Simulation summary

Formula & Space group & System & Functional & Remark & Workfunction [eV] \\
\hline
SnAuPd$_{4}$ & C2/m, monoclinic & (100) surface plane, 8.4 Å thick & HSE & doubtful & 4.52 \\
BiZrSc & - & thin film exposing the (001) face, film thickness ~8 Å, plane indexed on the ordered lattice & r²SCAN & - & 2.75 \\